FePt2Ni8 in C2/m, (100) surface, 6.2 Å film by HISS (remark: doubtful: the cells may be in different spin or electronic states, so their differences needn't come from the stated change) → work function 4.74 eV
YMn2GeSi, (100) film, about 8 Å thick by HSE03 (remark: doubtful) → work function 4.20 eV
tetragonal Hf2Au3Cu(110) surface in P4mm, 7.4 Å film by HISS → work function 4.56 eV
tetragonal HfZr3CN3(110) surface in P4mm, 6.9 Å film by r2SCAN meta-GGA → work function 2.34 eV
Sc3HfPd4 in R-3m, (11-20) surface, 6.9 Å film by mTASK → work function 3.03 eV
tetragonal Sc3Mo4(100) surface in I4/mmm, 6.3 Å film by BEEF-vdW → work function 3.81 eV
Ta3WMo2 in Cmmm, (100) surface, 11.5 Å film by DFT (PBEsol) → work function 4.78 eV
rhombohedral AuSn2Sb(11-20) surface in R-3m, 4.2 Å film by TM → work function 4.53 eV
Sc4SnBiN2 in P-6m2, (11-20) surface, 8.3 Å film by HSE06 hybrid DFT → work function 3.45 eV
Fr2WBr6, slab model of the (111) surface, about 12 Å thick (on the ordered crystal's own axes) by BEEF-vdW → work function 4.08 eV
tetragonal HfAgGe2(100) surface in P4/nmm, 3.8 Å film by TASK → work function 4.25 eV
Hf3NbN4 in R-3m, (11-20) surface, 7.9 Å film by HSE06 hybrid DFT → work function 3.56 eV